PET-OMat-S (machine-learned potential) predicts that the (1 1 0) facet of MgLuYAl (space group F-43m) (7.6 Å thin film) has a specific surface energy of 1.00 J m-2.
PBE gives a neutral Sn antisite on the Pt site in SnPt2Te6 (space group P-3m1) (36-site supercell) a mean outward NN displacement Δr around the defect of 0.220 Å and a maximum atomic displacement in the host lattice of 0.228 Å.
LAK gives Hf2ZrN2 (space group P2/m) an electronic density of states near the Fermi level (within about 0.4 eV) of 0.318 states/eV per atom.
rigid-ion Morse (force field) predicts that the (1 0 0) facet of MgZn2O3 (space group Cmc2_1) (4.9 Å thin film) has a specific surface energy of 1.28 J m-2.
vdW-DF-cx gives a neutral Ir self-interstitial in RuIrBr6 (space group P-31m) (24-atom simulation cell, with respect to the elemental phases) (remark: doubtful: it includes the strain energy of another functional's geometry) an energy of formation of 3.37 eV.
LDA gives the (001) surface of LiCd (space group Fd-3m) (11.3 Å film) a WF of 3.59 eV.
PBE+D3(BJ) gives ordered Zn0.5Cd0.5Te (space group P4/mmm) a calculated band gap Eg of 0.00 eV.
PBEsol predicts that Sr3CaAs2H2 (space group Fmmm) has a ΔHf of -0.87 eV/atom.
PBE predicts that the (100) surface of B19 TiPd (space group Pmma) (11.5 Å film) has an electronic density of states near the Fermi level (within about 0.2 eV) of 1.453 states/eV per atom.
r2SCAN gives Cd substituting for Si in SiAl7 (space group P4/mmm) (substituted fraction x = 1/8) a substitution energy of 0.12 eV.
LDA gives the (1 1 0) facet of Li2ClF (space group P4/mmm) (11.8 Å thin film) a CBM depth below vacuum of 1.26 eV.
HSE06@PBE gives a two-dimensional crystal of WSSe (space group P-3m1) (1 layer thick) (remark: doubtful) an ionisation energy of 5.94 eV.
PBEsol gives the (1 0 0) facet of BaSrRuO4 (space group I4mm) (7.8 Å thin film) a WF of 2.86 eV.
PET-OMat-S (machine-learned potential) gives a neutral vacant Fe site in FeNiSb2S2 (space group Pm) (24-atom simulation cell, with respect to the elemental phases) an energy of formation of 0.90 eV.
PBEsol gives TiSi3O8 (space group Immm) an atomic volume of 8.5 Å³ per atom.
PBE gives the (1 0 1) facet of C16 Zr2Ni (space group I4/mcm) (4.1 Å thin film) an average distance from each atom to its closest neighbor of 2.521 Å, a film thickness t from the outermost nuclear positions of 2.446 Å and a closest atom–atom distance of 2.447 Å.
LDA gives the (10-10) facet of Fe2P-type Ni2P (20.1 Å thin film) a WF of 5.13 eV.
PBE predicts that a two-dimensional crystal of ordered GeSe1.5S0.5 (remark: doubtful) has an electronic density of states near the Fermi level (within about 0.4 eV) of 0.239 states/eV per atom.
PBE predicts that neutral interstitial F in GaAlO3 (space group R32) (40-site supercell) has a M_tot per cell of 1 Bohr magnetons and a largest single-site spin moment (m_max) of 0.243 Bohr magnetons.
PBE predicts that the (11-20) surface of Cd2PI (space group P3m1) (8.7 Å film) has a CBM depth below vacuum of 3.89 eV.
PBEsol gives Fe7Co5NiPt (space group Amm2) (remark: doubtful: it includes the strain energy of another functional's geometry) a ΔHf of 0.01 eV/atom.
PBE+D3(BJ) gives a two-dimensional crystal of ordered W0.5Mo0.5O2 (space group Cm) (3-layer-thick film) a cleavage energy Ecl of 0.49 J m-2.
WC gives NiPt3GeSi3 (space group Pm) (remark: doubtful: it includes the strain energy of another functional's geometry) a mixing energy relative to Pt4GeSi3 and Ni4GeSi3 in the Pm structure of 6.084 meV per atom.
HSE06@PBE gives ordered InGa0.5Al0.5O3 (space group R3) a calculated maximum bandgap in the neighbourhood of the Fermi energy of 3.736 eV and a calculated E_LUMO − E_HOMO of 3.736 eV.
LDA gives the (1 1 0) facet of zinc-blende GaP (11.5 Å thin film) a specific surface energy of 0.98 J m-2. Measurements on it find a surface energy of 1.9 J/m² (zinc-blende, (110) face).
PET-OMat-S (machine-learned potential) predicts that ZrSi2-type HfGe2 has a ΔHf of -0.48 eV/atom.
r²SCAN+D3(BJ) predicts that a two-dimensional crystal of Bi2Te3 (space group R-3m) (1 layer thick) has a CBM depth below vacuum of 4.23 eV. Measurements on Bi2Te3 (R-3m) find an electron affinity of 5.2 eV.
LDA gives Ga3AsSb2 (space group P3m1) (remark: doubtful: it includes the strain energy of another functional's geometry) a ΔHf of -0.17 eV/atom.
PBEsol predicts that a neutral Sn antisite on the Pt site in LiCdPtSn (space group F-43m) (32-site supercell) has an electronic density of states near the Fermi level (within about 0.4 eV) of 0.257 states/eV per atom.
PBEsol gives Te substituting for Br in Cs3Rb3Cl3IBr2 (space group Cmm2) (substituted fraction x = 1/6) a substitution energy of 3.12 eV.
PBEsol gives P substituting for Ge in zinc-blende Sn0.5Ge0.5 (with 25% phosphorus) (remark: doubtful) an electronic density of states near the Fermi level (within about 0.4 eV) of 0.291 states/eV per atom.
PBEsol+D3(BJ) gives a two-dimensional crystal of SiSSe (space group P3m1) (1 layer thick) a calculated smallest valence-to-conduction band gap at the same k-point of 1.397 eV.